formula  space group  system  theory  work function Φ [eV]
Y3NiGe2  Pnma  (001) surface, no spin  PBEsol  3.50
(010) PtIrB surface  Fdd2, orthorhombic  -  r2SCAN  5.44